Computed values

With r²SCAN, we obtain for ZrWC₂ (P6₃/mmc, No. 194) a density of 10.88 g/cm³, an energy relative to competing phases of 25 meV atom⁻¹, a cohesive energy per atom of 7.79 eV/atom and an electronic DOS g(EF) of 0.03 per eV per atom.
With r²SCAN+rVV10, we obtain for ScGaS3 (P3c1) an energy barrier for interlayer sliding of 0.44 meV/Å^2.
With HSE06, we obtain for HgZnSi2As4 (I-4) a computed direct band gap of 1.43 eV and a computed E_gap with SO coupling of 1.32 eV.
With r²SCAN, we obtain for Be₈Ge₈BiP₁₅(010) surface (P1, No. 1) (remark: may be polar) a specific surface energy of 1.04 J/m^2.